First-principles data

formula	symmetry	case	functional	electron affinity χ [eV]
(010) Al1 C1 Cl4 Cu1 O1 surface	P1̄	top layer a half-occupied layer of Cl, then O, from the bulk band edges	HSE06	2.6